Formula, Space group, System, Method, Remark, Result
Li4CrSnO6, C2, -, r2SCAN + SOC, -, orbital magnetic moment of chromium with spins along [0.92 0 1] -0.035 μB
SrIrGe2, Cmcm, 193Ir Mössbauer spectrum, DFT-r2SCAN, -, Mössbauer quadrupole splitting of iridium 2.28 mm/s; EFG Vzz (Ir) 13.6 ×10²¹ V/m²; asymmetry parameter η of the Ir EFG tensor 0.72
CuAg3Au4, I4/mmm, -, DFT-r2SCAN, -, EFG Vzz (Au) 6.12 ×10²¹ V/m²; asymmetry parameter η of the Au EFG tensor 0.25
HfTe2/Bi2Se3 monolayer junction, -, -, r2SCAN+rVV10 with HSE06 band edges, "this method failed a lab check: a barrier's change between two contacts, against spectra", Schottky barrier height for electrons -0.555 eV
Bi-Si-Zn-O glass (cation ratio Bi:Si:Zn = 57:31:12), -, -, DFT-r2SCAN, a learned potential made the glass, static k value 17.344
Bi4CoFe3O12, P1, -, r2SCAN+U, -, magnitude of the Co spin magnetic moment with spin-orbit coupling 2.88 μB; magnitude of the Fe spin magnetic moment with spin-orbit coupling 3.88 μB; total spin moment (SOC included) 1.00 μB per formula unit
FePS, P21/c, holes, HSE06 + SOC, -, maximum PF/τ at 300 K with a Seebeck coefficient of at least 100 μV/K in magnitude 7.4 ×10¹⁰ W/(m K² s)
"CuAlSe2(101)/ZnGeP2(101), fit 2", -, -, r2SCAN+rVV10 with HSE06 band edges, this method missed its lab check, conduction band offset (film relative to the substrate) -0.07 eV
CrRh5Pd2, I4/mmm, -, r2SCAN + SOC, -, MCA constant -0.19 MJ/m³; MAE -0.13 meV per magnetic atom
Y5Au2Te2, Cmce, Au-197 Moessbauer spectrometry, r2SCAN+rVV10, -, Mössbauer quadrupole splitting of gold 0.94 mm/s; EFG Vzz (Au) 8.81 ×10²¹ V/m²; asymmetry parameter η of the Au EFG tensor 0.18
CaIr4B4, P42/n, -, DFT-r2SCAN, -, size of the Ir NMR quadrupolar coupling CQ 254 MHz; highest Ir NQR frequency 137 MHz
BaIr2GeP, I4mm, -, DFT-r2SCAN, -, size of the Ir NMR quadrupolar coupling CQ 234 MHz; highest Ir NQR frequency 120 MHz
Ca3Ni6IrB2, R-3m, -, DFT-r2SCAN, -, EFG Vzz (Ir) -36.6 ×10²¹ V/m²; asymmetry parameter η of the Ir EFG tensor 0.00
SrRuIrO6, P312, -, DFT-r2SCAN, -, square root of the per-axis mean-square displacement (MSD) of Sr at 0 K 0.043 angstrom; square root of the per-axis mean-square displacement (MSD) of Ru at 0 K 0.032 angstrom; square root of the per-axis mean-square displacement (MSD) of Ir at 0 K 0.028 angstrom; square root of the per-axis mean-square displacement (MSD) of O at 0 K 0.057 angstrom
Zn2InGaO5, P63/mmc, holes, HSE06 + SOC, -, Seebeck coefficient at 900 K and a carrier concentration of 1e+18 cm⁻³ 877 uV/K; Seebeck coefficient at 900 K and a carrier concentration of 1e+19 cm⁻³ 679 uV/K; Seebeck coefficient at 900 K and a carrier concentration of 1e+20 cm⁻³ 480 uV/K; Seebeck coefficient at 900 K and a carrier concentration of 1e+21 cm⁻³ 284 uV/K
C24H24N6O8S2Zn, P-1, -, r2SCAN+rVV10 shifted to the HSE06 gap, -, Vd 6.2
MnPS3, P-31m, -, r2SCAN + SOC, -, orbital moment per Mn atom (M ∥ c) 0.004 μB; Mn orbital moment for magnetization along [1 −1 0] 0.006 μB
CrAu4Zn3, R-3m, -, r2SCAN + SOC, -, MCA constant 1.79 MJ/m³; MAE 1.4 meV per magnetic atom
OsC6N4H8Cl4, P-1, Os-189 Moessbauer spectrometry, r2SCAN+rVV10, -, e²qQ for Os 34.60 mm/s; EFG Vzz (Os) 48.6 ×10²¹ V/m²; asymmetry parameter η of the Os EFG tensor 0.74
SrCuAuGe2, I-4m2, -, DFT-r2SCAN, -, G 31.8 GPa; Young's modulus of elasticity 84.1 GPa; universal elastic anisotropy index 0.63
zinc-blende Ge0.5Si0.5, -, "F in an interstitial position, in the growth that favours it most", r2SCAN with HSE06 band edges, -, formation energy E_f of the defect with charge +1 for a Fermi level at the top of the valence band 2.08 eV
CsMn(CN)3, Fm-3m, at 600 K, DFT-r2SCAN, -, lattice contribution to the thermal conductivity 2.4 W m-1 K-1; lattice thermal conductivity without isotope scattering 2.4 W m-1 K-1; κL at 100 nm grain size 2.3 W m-1 K-1; lattice thermal diffusivity 1.1 mm²/s; heat-capacity-weighted phonon–phonon linewidth in per cent of frequency 4.0
Fd-3m C(100) on R-3m KErS2(10-11), -, -, r2SCAN+rVV10, -, interface dipole potential step ΔV 1.87 eV
TiSn2O4, P4_2/mbc, "Al at the Ti position, in the growth that favours it most", r2SCAN with HSE06 band edges, further charges may be stable, formation energy E_f of the defect with charge 0 for a Fermi level at the top of the valence band 1.21 eV; formation energy E_f of the defect with charge -1 for a Fermi level at the top of the valence band 1.49 eV
"silicon-tellurium-selenium glass (5 at.% Si, 77 at.% Te and 18 at.% Se)", -, -, DFT-r2SCAN, -, static k value 28.446
BiCuPdSe3, P2_12_12_1, Bi self-interstitial, DFT-HSE06, -, (+2/+3) level relative to the valence band maximum 0.38 eV; (+2/+3) level's depth below the conduction band minimum 0.63 eV
Ru3Al2Ge, Cmmm, -, DFT-r2SCAN, -, unscreened plasma energy (minimum over polarisation directions) 5.59 eV; lowest plasmon energy ħω_pl 23.23 eV; width of the hyperbolic region 0.00 eV
C20H14N2O8, P-1, "Cl on O's site, site 2i at 0.01 0.84 0.11, in equilibrium with the phases into which the crystal would decompose", r2SCAN+rVV10 with HSE06 band edges, further charges may be stable, formation energy E_f of the defect with charge +1 for a Fermi level at the top of the valence band -0.13 eV
BaPt2Ga2, Fddd, -, DFT-r2SCAN, -, EFG Vzz (Pt) 32.7 ×10²¹ V/m²; asymmetry parameter η of the Pt EFG tensor 0.33
Bi2AuO5, P4/ncc, Au-197 Moessbauer spectrometry, DFT-r2SCAN, -, Mössbauer quadrupole splitting of gold 0.13 mm/s; EFG Vzz (Au) 1.26 ×10²¹ V/m²; asymmetry parameter η of the Au EFG tensor 0.00
VNi14Pt, P4/mmm, -, r2SCAN + SOC, -, orbital moment per Pt atom (M ∥ c) 0.066 μB; Pt orbital moment for magnetization along [110] 0.093 μB
TiNiIrGa, F-43m, 193Ir Mössbauer spectrum, DFT-r2SCAN, -, Mössbauer quadrupole splitting of iridium 0.15 mm/s; EFG Vzz (Ir) 0.99 ×10²¹ V/m²; asymmetry parameter η of the Ir EFG tensor 0.00